[r2SCAN] WFe2CoP2(001) slab [Pmn21]: surface formation energy = 2.17 J m-2